Fe9 O10 (No. 2), neutral Fe self-interstitial, cell size N_atoms = 38 by HSE06 (remark: not the ground state) => density of states within about 0.4 eV of the Fermi energy 0.061 states/eV per atom, spin polarisation of the electronic states near the Fermi level -100 %, total magnetic moment per cell 78 μB, maximum local spin moment 3.889 μB